Within r2SCAN+rVV10, MnPbSb₂O₈ (Cmmm, No. 65) (in the MnSnSb₂O₈ lattice) is found to have an average DOS within approximately ±0.4 eV of the Fermi level of 0.168 states/eV per atom, a spin polarization near EF of 72.00 % and a largest atomic spin magnetic moment of 4.043 Bohr magnetons.
Within r²SCAN, ordered Sc₂Te₀.₂₅Se₀.₇₅ (I4mm, No. 107) (in the Sc₈TeS₃ lattice) is found to have an average DOS within approximately ±0.4 eV of the Fermi level of 0.720 states/eV per atom.